Computed values

With r2SCAN, we obtain for ZrB2 on InP(001) an interface energy E_int of 1.48 J/m^2.
Calculations on the trigonal SnS2(0001)/cubic CsHgF3(100) heterojunction with r²SCAN+rVV10 with HSE06 band edges yield a valence band discontinuity ΔE_v (positive if higher in the film) of -1.02 eV and a conduction band discontinuity ΔE_c (positive if higher in the film) of -1.07 eV.
Calculations on monoclinic Bi2In4S9(001) with a face-centered cubic Pt(110) overlayer with r²SCAN+rVV10 (remark: this method failed a lab check: work of separation) yield a work of separation W_sep of 2.09 J/m^2.
Calculations on amorphous SiO2/HfO2 with an oxide layer of 75% Sc and 25% La with r2SCAN (remark: a learned potential made the glass) yield a V_th shift of -0.344 V, a Δt (thickness added to the stack) of 2.32 Å and an energy per cation relative to the crystalline oxide of -0.054 eV.
With r²SCAN+rVV10 with HSE06 band edges, we obtain for the monoclinic Bi2O3(010)/orthorhombic Cs2S3(010) heterojunction, fit 2 a valence band discontinuity ΔE_v (positive if higher in the film) of -1.16 eV and a conduction band discontinuity ΔE_c (positive if higher in the film) of -0.516 eV.
Calculations on the Y2O3(110)/Nb(110) interface with r²SCAN+rVV10 (remark: this method failed a lab check: a work of adhesion's change between two substrates) yield a work of separation W_sep of 1.59 J/m^2, a min(W_sep, 2γ_metal) of 1.59 J/m^2 and an equilibrium wetting angle θ_eq of 111 deg.
With r²SCAN+rVV10, we obtain for tetragonal Cu2ZnGeSe4(001) with a hexagonal WC(10-10) overlayer a minimum atom–atom distance between film and substrate of 2.06 Å and an interface dipole of 0.857 eV.
Calculations on the BP(001)–Ni2Si interface with r²SCAN with HSE06 band edges (remark: this method failed a lab check: a barrier's change between two contacts on one III–V crystal; this method failed a lab check: a barrier's change between two nitrides or other such compounds on Si or Ge) yield a Schottky barrier Φ_n of 1.42 eV and a Schottky barrier Φ_p of 0.530 eV.
Calculations on Pb on CdTe(001) with r2SCAN yield an interface energy E_int of 0.298 J/m^2.
Calculations on the tetragonal Cu2CdGeSe4(001)/cubic BaSnO3(100) heterojunction with r²SCAN+rVV10 with HSE06 band edges yield a valence band discontinuity ΔE_v (positive if higher in the film) of 1.24 eV and a conduction band discontinuity ΔE_c (positive if higher in the film) of -0.519 eV.
With r²SCAN+rVV10 with HSE06 band edges, we obtain for the rhombohedral MgAl2Se4(0001)/M-NdNbO4(110) heterojunction, fit 2 (remark: 4f levels left out) a valence band discontinuity ΔE_v (positive if higher in the film) of 0.610 eV and a conduction band discontinuity ΔE_c (positive if higher in the film) of -2.62 eV.
With r²SCAN+rVV10 with HSE06 band edges, we obtain for Pm-3m LaZn(110) on I-42d AgInTe2(110) (remark: this method failed a lab check: a barrier's change between two metals on one substrate) a Schottky barrier Φ_n of -0.146 eV and a Schottky barrier Φ_p of 0.943 eV.